{"compound": "Cs4KGdS4", "space_group": "I-4", "method": "PBE", "calculated density [g/cc]": 3.57, "E_hull (compound itself excluded from the hull) [meV per atom]": 54, "cohesive energy E_c [eV atom⁻¹]": 3.29}
{"compound": "KCuFe2S4", "space_group": "P2", "method": "r2SCAN", "calculated density [g/cc]": 2.98, "cohesive energy E_c [eV atom⁻¹]": 4.01}